## Sb-for-Si substitution at an undercoordinated Si site (three Si–N back bonds, one dangling bond) near the interface in SiO2-capped Si3N4, 2.0 Å into the a-Si3N4 from interface 1
DFT-HSE06 results
remark: one site in one model; a metastable level; the defect moves or rebonds away from this site; this method missed its lab check
(-1/-2) charge transition level above the VBM of amorphous Si3N4: 2.99 eV